HfO$_2$, knocked-on oxygen atom, monoclinic baddeleyite structure, axes a < b < c, β = 99°, bonded to 4 Hf, 192-atom cell at 0 K, kicked along [1 0.58 -0.25], 31° from pointing at a bonded neighbour, on a line that passes 1.0 Å from the O atom 2.8 Å ahead, one trajectory after a recoil of 35.7 eV; r2SCAN molecular dynamics; PKA displacement at t = 313.05 fs: 2.64 Å; PKA displacement at t = 470.54 fs: 3.32 Å